Computed values

Formula & Theory & Remark & Result \\
\hline
gas-phase dissociative electron attachment e⁻ + Ti(NMe2)3(O2CH) → Ti(NMe2)2(O2CH) + NMe2⁻ & PBE0-D3(BJ)//ωB97X-D3(BJ) & not checked against measurements & thermochemical threshold energy at 0 K 2.39 eV \\
the reaction cyclo[CH2CHCHCHCHCH]* → C6H6* + H* on Si/Ti-terminated C54-TiSi2(131) (axes a < b < c) & r2SCAN+rVV10//rev-vdW-DF2 & the same calculation in rev-vdW-DF2 missed its lab check & activation barrier from the adsorbed reactant 0.84 eV \\